Simulation summary

Pd4NiAl5 (110) (P4/mmm), 4.2 Å film / HSE06 / density of states within about 0.2 eV of the Fermi level 0.412 states/eV per atom
TiVN (11-20) (P3m1), 7.2 Å film / r2SCAN (remark: doubtful) / surface energy 2.87 J/m2
Rh2PtSn (P4/mmm), neutral rhodium antisite on the tin site (RhSn), 32-atom cell / MS-PBEl / density of states within about 0.4 eV of the Fermi level 0.849 states/eV per atom
Ba2CaIn2Sb4 (010) (C2/m), 5.1 Å film / HSEsol+SOC / computed band gap 0.31 eV